Calculated properties

Q: What does PBEsol give for a (11-20)-oriented HfTi2C2N surface (P3m1) (4.7 Å slab)?
A: The E_vac − E_F is 3.75 eV.

Q: What does vdW-DF-cx give for Ta5WSn2 (P-4m2)?
A: The calculated energy band gap is 0.00 eV.

Q: What does WC give for tin at the indium position (Sn_In) (next to 4 Ag and 6 Au) in Au3Ag2In3 (C2/m) (1/9 substitution)?
A: The electronic density of states near the Fermi level (within about 0.4 eV) is 0.299 states/eV per atom.

Task: estimate the r2SCAN+D3(BJ) result for a sheet of TaWO4 (Cm) (1 layer).
Answer: heat of formation -2.20 eV atom⁻¹

Task: estimate the HSE06 result for HfMoO4 (Cmmm).
Answer: max. atomic spin moment m_s 1.823 μB

Q: What does revPBE0 give for barium at the cesium position (Ba_Cs) in Cs2PdF4 (P4/mmm) (1/8 substitution) (remark: doubtful)?
A: The calculated largest energy gap near the Fermi level is 2.873 eV.

Q: What does PBEsol give for indium at the tellurium position (In_Te) in KTeOF3 (P2_1) (with 12.5% indium)?
A: The total magnetization of the cell is 1 μB and the max. atomic spin moment m_s is 0.853 μB.

Q: What does r2SCAN give for YAgIn5 (P4/mmm)?
A: The electronic density of states near the Fermi level (within about 0.4 eV) is 0.390 states/eV per atom.

Q: What does vdW-DF-cx give for a (100)-oriented film of TaVMo (around 8 Å in thickness, indices relative to the ordered structure's axes)?
A: The E_vac − E_F is 4.08 eV.

Task: estimate the GW (G0W0 from r2SCAN) result for wurtz-stannite copper cadmium tin sulphide.
Answer: calculated highest occupied to lowest unoccupied eigenvalue gap 0.330 eV

Task: estimate the PBEsol+DMFT result for GdFeSi (P4/nmm) (remark: 4f levels left out).
Answer: calculated energy band gap 0.00 eV

Q: What does TASK give for Li8ZnCdN4 (P2/m)?
A: The average electron effective mass is 0.54 mₑ.